Hf3Ir5B2 (space group P4/mbm) | DFT (r2SCAN) | resistivity times mean free path along worst axis 302 ×10⁻¹⁶ Ω m²
La4Ag3Au2 (space group P-3m1) | DFT (r2SCAN) | resistivity times mean free path along worst axis 26.2 ×10⁻¹⁶ Ω m²
Zr4Cr4MnFe3 (space group Amm2) | DFT (r2SCAN) | resistivity times mean free path along worst axis 51.3 ×10⁻¹⁶ Ω m² | spin polarisation of current 41 %
MoPd14Cu (space group P4/mmm) | DFT (r2SCAN) | resistivity times mean free path along worst axis 16.6 ×10⁻¹⁶ Ω m²
Y2Sc3Pt4 (space group P21/c) | DFT (r2SCAN) | resistivity times mean free path along worst axis 30.9 ×10⁻¹⁶ Ω m²
Nb8V2W (space group C2/m) | DFT (r2SCAN) | resistivity times mean free path along worst axis 14.5 ×10⁻¹⁶ Ω m²
LaSn2Se4 (space group Cmcm) | r2SCAN+rVV10 | resistivity times mean free path along worst axis 41.4 ×10⁻¹⁶ Ω m²
NiZr4S8 (space group C2/m) | DFT (r2SCAN) | resistivity times mean free path along worst axis 98.7 ×10⁻¹⁶ Ω m²